Computed values

[r²SCAN] AlZn6AuBa2 (space group C2/m): states at Fermi level with spin-orbit coupling = 0.42 per eV per atom
[r²SCAN] Ti2Nb2Ni2C (space group I-4m2): formation energy = -0.48 eV/atom
[r²SCAN] Fe7Sc3B2 (space group R-3m): bulk modulus = 146 GPa
[r²SCAN] SnMnCu2SeS3 (space group Cm): Curie Weiss temperature = -59 K
[r2SCAN shifted to the HSE06 gap] GaNaH3BP2O10 (space group C2/c): onset of direct absorption at 1 per μm = 7.81 eV, theoretical onset above band gap = 0.51 eV, onset of direct absorption at 10 per μm = 8.74 eV, direct absorption at 589 nm = 0.00 per μm, efficiency of an ideal solar cell 0.5 μm thick by direct absorption = 0.0 %
[r²SCAN] Rh3PtB2 (space group Pm): mean Bader basin volume (Rh) = 14.6 Å³, mean Bader basin volume (Pt) = 16.9 Å³, mean Bader basin volume (B) = 6.1 Å³
[r2SCAN+rVV10] C14H18N2O (space group P-1): electron mass (at 7° from a) = 11 m_e, electron mass (at 5° from the normal to the ac plane) = 16 m_e, electron mass (at 6° from the normal to the ab plane) = 38 m_e
[r²SCAN] Rh5Sn3 (space group Cmmm): states at Fermi level with spin-orbit coupling = 0.58 per eV per atom
[r2SCAN+rVV10] C26H34Cl4NOPPd (space group P1): volume = 10.1 Å³/atom
[r²SCAN] In5IrSr (space group P4/mmm): formation energy = -0.40 eV/atom
[r²SCAN] ScMn2Tl3Se6 (space group C2/m): quadrupole coupling size (Sc) = 3.81 MHz, highest NQR line (Sc) = 0.769 MHz
[r2SCAN+rVV10] AlLiTeSe (space group Cc): electrons per atom (filled shells, Al 3p) = 1.7, electrons per atom (filled shells, Te 5s) = 1.7, band centre from the valence band top (filled shells, Te 5s) = -10.25 eV, electrons per atom (filled shells, Te 5p) = 4.7, band centre from the valence band top (filled shells, Te 5p) = -1.48 eV, electrons per atom (filled shells, Se 4p) = 4.8
[r²SCAN] Zn6Mg6Ca (space group P6/mmm): resistivity times mean free path along worst axis = 16.5 ×10⁻¹⁶ Ω m²
[r²SCAN] Ga2TaZr (space group Pnma): absorption of a small sphere in water (400 to 700 nm) = 13 μm²/μm³, absorption of a small sphere in water (700 to 1350 nm) = 5.0 μm²/μm³
[r²SCAN] Tm4B3C4 (space group P-1): formation energy = -0.68 eV/atom
[r²SCAN] V3TiGe2C2 (space group P3m1): field gradient Vzz (Ti) = 1.79 ×10²¹ V/m², field gradient's asymmetry (Ti) = 0.00, quadrupole coupling size (Ti) = 10.7 MHz, highest NQR line (Ti) = 2.29 MHz
[r²SCAN] ZrCoSi (space group Pnma): formation energy = -0.81 eV/atom
[r²SCAN] Rh9CrMg2 (space group P4/mmm): log moment slope with log volume = 1.37, hydrostatic bulk modulus = 208 GPa
[r²SCAN] Cu2NaRb3F9 (space group P-3m1): electron density of states mass = 13 m_e, effective density of conduction states at 300 K = 1.2e+21 per cm³, distance to the next conduction band of its spin = 0.00 eV, hole mass = 22 m_e, hole density of states mass = 13 m_e, effective density of valence states at 300 K = 1.1e+21 per cm³
[r²SCAN] Ni6AgAl (space group P4/mmm): nearest neighbours (Ni–Al) = 2.48 Å, nearest neighbours (Ni–Ni) = 2.48 Å, nearest neighbours (Ni–Ag) = 2.54 Å
[r²SCAN] ZrSc2YSb2 (space group I4mm): sizes of spin moments (with spin-orbit coupling, Sc) = 0.42 μB, net spin moment (with spin-orbit coupling) = 1.45 μB per formula unit
[r²SCAN] Ga2InSc2 (space group P4/mbm): interband ε2 (0.5 eV) = 39, interband ε2 (0.75 eV) = 37, interband ε2 (1 eV) = 35, interband ε2 (1.25 eV) = 26, interband ε2 (1.5 eV) = 20, interband ε2 (2 eV) = 19
[r²SCAN] LaSbO (space group C2/m): interband ε2 (0.5 eV) = 59, interband ε2 (0.75 eV) = 25, interband ε2 (1 eV) = 43, interband ε2 (1.25 eV) = 12, interband ε2 (1.5 eV) = 6.5, interband ε2 (2 eV) = 4.1
[r2SCAN+U] CoLaBaO4 (space group P212121): mean Bader basin volume (Ba) = 23.3 Å³, mean Bader basin volume (La) = 17.6 Å³, mean Bader basin volume (Co) = 9.3 Å³, mean Bader basin volume (O) = 14.0 Å³